DFT results

PBEsol on HSE06 geometries predicts that the beryllium–gallium complex (Be(Si)–Ga(Si)) in 4H-SiC (4H polytype, charge 0, spin 1/2, on the hexagonal site of Si and the hexagonal site of Si, about C1 symmetry, nucleus: Si with 4 C at 1.85 to 1.91 Å, 1.85 Å from the atom with the most spin) (remark: not fully relaxed; probably depends on the cell's size; the isotropic part lacks core polarization) has an A_iso(²⁹Si) of 5.93 MHz and an anisotropic ²⁹Si hyperfine constant b (A∥ = a + 2b) of -0.60 MHz.